BEEF-vdW predicts that Zn at the Al position in Co3PtAl4 (P4/mmm, #123) (1 in 16) has a density of electronic states g(E) within roughly 0.4 eV on either side of the Fermi level of 0.491 states/eV per atom. DFT (PBEsol) predicts that Ti3Ag4 (I4/mmm, #139) has a net magnetic moment μ of 0.1 μ_B/atom. r2SCAN+D3(BJ)-ATM+SOC predicts that Se at the As position (site 2 of 3) in InAl5N3As3 (Cm, #8) (1 in 9) (remark: doubtful: it includes the strain energy of another functional's geometry) has a substitutional energy of -0.4 eV. DFT (PBEsol) gives Al substituting for Si (5-fold site) in Y2NbIr4Si3 (P-4m2) (1 in 12) a substitutional energy of 0.8 eV. SevenNet-l3i5 (machine-learned potential) predicts that the (11-20) surface of Ce2In (P63/mmc) (8.1 Å film) has a surface energy σ of 0.4 J/m2. DFT (PBEsol) gives Y5Ge3 (P6_3/mcm, #193) a density of electronic states g(E) within roughly 0.4 eV on either side of the Fermi level of 0.637 states/eV per atom. MACE-MPA-0 (machine-learned potential) gives ScVO4 (Cmcm) an isotropic shear modulus μ (Hill approximation) of 42.41 GPa, an aggregate Young's modulus Y (VRH) of 107.6 GPa, an isotropic Poisson ratio (VRH) of 0.268, a longitudinal wave velocity of the polycrystalline aggregate of 6.448 km/s, a transverse sound velocity v_t of the polycrystalline aggregate of 3.630 km/s and a θ_D from elastic constants of 501.9 K. HSE12s predicts that a neutral Ag interstitial in Ca5Ag (C2/m) (36-atom cell) has a density of electronic states g(E) within roughly 0.4 eV on either side of the Fermi level of 0.824 states/eV per atom. DFT (PBEsol) gives Hf2Zr2TaNb3Sn4 (C2) a mean atomic volume of 21 Å3/atom. SevenNet-l3i5 (machine-learned potential) predicts that Cr at the Si position in Si2CN4 (Pc, #7) (1 in 8) has a substitutional energy of 2.9 eV. HSE06 hybrid DFT gives a (11-20)-oriented surface of ordered In0.5Al0.5Sb0.5As0.5 (P3m1, #156) (17.3 Å film) a theoretical energy gap of 1.2 eV. HSE12s gives an isolated sheet of YFBr2 (P6_3/mmc, #194) (1 layer) an EA of 3.2 eV. r2SCANh predicts that Ga at the In position in ordered In0.4Al0.6Sb (Cm, #8) (1 in 6) has a theoretical maximum gap around the Fermi energy of 1.434 eV and a theoretical E_LUMO − E_HOMO of 1.434 eV. DFT (PBEsol) gives the (11-20) surface of LiCrSe2 (P-3m1) (10.9 Å film) a surface energy σ of 0.9 J/m2. rVV10 predicts that a neutral S vacancy (next to 2 Ti and 1 V) in V2TiMoS8 (Pmm2, #25) (24-atom cell) has a density of electronic states g(E) within roughly 0.4 eV on either side of the Fermi level of 0.521 states/eV per atom, a degree of spin polarisation around E_F of 0.08 %, a M_tot per cell of 1.079 μ_B and a largest atomic spin magnetic moment of 0.412 μ_B. HSE06 hybrid DFT predicts that Zn at the Cu position (site 2 of 2) in Cu3TaSe2Te2 (Cmm2, #35) (1 in 12) (remark: doubtful: it includes the strain energy of another functional's geometry) has a substitutional energy of 1.2 eV. HSE06 hybrid DFT gives a neutral N interstitial in Y3Sc2InN6 (P-3m1) (36-atom cell) a theoretical E_LUMO − E_HOMO of 0.000 eV, a M_tot per cell of 1 μ_B and a largest atomic spin magnetic moment of 0.180 μ_B. MACE-MPA-0 (machine-learned potential) predicts that a (0 0 1)-oriented surface of Au6Cu5 (Immm, #71) (17.8 Å film) has a surface energy σ of 0.9 J/m2. r2SCAN+SOC predicts that a neutral Ti-on-La antisite in LaTi2Rh2 (I4/mmm, #139) (25-atom cell) (remark: doubtful: a missing or small moment may come from starting with too little spin, or none) has a density of electronic states g(E) within roughly 0.4 eV on either side of the Fermi level of 0.949 states/eV per atom. DFT (PBEsol) predicts that a neutral N vacancy (site 4 of 4) in TaNb4CN4 (I4mm, #107) (50-atom cell, from the pure elements) has a formation enthalpy of 1.2 eV. rev-vdW-DF2 predicts that a neutral Mg vacancy (site 1 of 2) in Mg3Pb4Se7 (C2/m, #12) (42-atom cell) has a theoretical maximum gap around the Fermi energy of 0.788 eV and a theoretical E_LUMO − E_HOMO of 0.000 eV. DFT (PBEsol) gives a (11-20)-oriented surface of TiMo3Ga2C2 (P3m1, #156) (7.6 Å film) a surface energy σ of 2.6 J/m2. HSEsol gives CaTiSb2 (R3m) a theoretical energy gap of 0.0 eV. DFT (PBEsol) gives a (11-20)-oriented surface of ordered Cd0.5Hg0.5S0.25Te0.75 (R3m, #160) (6.7 Å film) an EA of 4.2 eV.